DFT (PBE) predicts that Cl substituting for S in pyrite-type CdS2 [Pa-3] (6.25% Cl) has a max. atomic spin moment m_s of 0.649 Bohr magnetons.

DFT (r2SCAN) gives a Pb atom occupying a P lattice site (site 1 of 2) in a sheet of AgP2BiS6 (1 in 6) a max. atomic spin moment m_s of 0.072 Bohr magnetons.